At the r2SCANh level, the potassium lanthanum aluminum fluoride KLaAlF₇ [P2₁] shows a mean atomic volume of 13.9 Å^3/atom.